First-principles data

ordered Si0.5Ge0.5O2 (C2) by DFT (r2SCAN) (remark: doubtful: the cell and its end members may not have kept one structure) => SiO2–GeO2 mixing energy (Ibam endmembers as reference) 8.753 meV per atom